Computed values

crystal & space group & system & method & remark & work function Φ [eV] \\
\hline
(110) AuUCsTe$_3$ surface & No. 63 & 8.4 Å thin film & DFT (PBEsol) & - & 3.83 \\
ZrTiAs & I4/mmm & (100) surface, 7.5 Å film & DFT-LDA & - & 3.96 \\
(100) Ti$_5$Ge surface & No. 65 & 3.9 Å thin film & hybrid DFT (HSE06) & - & 3.70 \\
(001) MoUC$_2$ surface & No. 62 & 16.5 Å thin film & DFT (r2SCAN) & - & 4.81 \\
(101) ThAsS surface & No. 129 & 14.3 Å thin film & hybrid DFT (HSE06) & doubtful & 3.77 \\
(110) Fe$_2$NiSe$_4$ surface & No. 12 & 9.9 Å thin film & DFT (PBEsol) & - & 4.96 \\
(110) PdLa$_2$As surface & No. 63 & 8.1 Å thin film & DFT (r2SCAN) & - & 2.32 \\
YRu2GeSi & - & (100) film, about 8 Å thick, with Co for the outermost Ru & DFT (PBEsol) & - & 4.22 \\
(101) Zn$_4$Ir$_2$Ca surface & No. 139 & 4.1 Å thin film & DFT (PBEsol) & - & 4.59 \\
(10-10) W$_6$Ta surface & No. 148 & 6.8 Å thin film & r2SCAN+D3(BJ) & - & 4.56 \\
AgPd$_5$Ca$_6$ & - & (010)-oriented film, approximately 15 Å thick, {110} in cubic notation, with strontium replacing the outermost calcium & hybrid DFT (HSE06) & - & 2.33 \\
FePdSb4 & P21/c & (001) surface, 6.4 Å film & DFT (PBEsol) & - & 4.43 \\
CaY2Te3 & - & (010) film, about 9 Å thick & rMS-RPBEl & - & 2.50 \\
SiTe & P-3m1 & sheet, 4 layers & DFT-LDA & doubtful & 3.85 \\
Ni3Ge & - & (100) film, about 9 Å thick, with Cu for the outermost Ni & DFT (PBEsol) & - & 4.84 \\
Sr2MgPt2Sn3 & Cm & (010) surface, 11.1 Å film & DFT (r2SCAN) & - & 3.75 \\
Al₃CuCoRh(010) surface & No. 38 & 10.4 Å film & MS-B86bl & - & 4.72 \\
WMo & Fd-3m & (111) surface, 3.6 Å film & DFT (r2SCAN) & - & 4.21 \\
(110) CuAu$_5$ surface & No. 123 & 8.1 Å thin film & hybrid DFT (HSE06) & - & 4.81 \\
(11-20) epsilon-Ni$_3$N surface & - & 4.5 Å thin film & GAM & - & 4.47 \\
V$_2$NiSe$_6$ & No. 12 & nanosheet, 2 ML & HSE06+D3(BJ) & - & 5.28 \\
ZrTiSe2Te2 & - & neutral Te-on-Se antisite in a sheet, 36-atom cell & hybrid DFT (HSE06) & - & 5.00 \\
Ti2Pt2In & - & (100) film, about 7 Å thick (on the ordered crystal's own axes), with Pd for the outermost Pt & DFT (PBEsol) & - & 4.05 \\
(10-10) Ni$_4$Sc$_3$Y surface & No. 166 & 5.1 Å thin film & r2SCAN+rVV10 & - & 3.38 \\